| compound | symmetry | case | functional | remark | result |
|---|---|---|---|---|---|
| tetragonal Ir3Co | I4/mmm | +2% uniaxial strain along [001], other dimensions held | DFT (PBEsol) | doubtful | E_MCA (positive: easy axis, negative: easy plane) -0.586 meV/atom; magnetocrystalline anisotropy energy density (positive for an easy axis) -6.972 MJ/m³ |
| tetragonal CsNa2SbSe4 | I-42m | +1.6% uniaxial strain along [100] | HSE06 hybrid DFT | - | average volume per atom 34.5 Å^3/atom |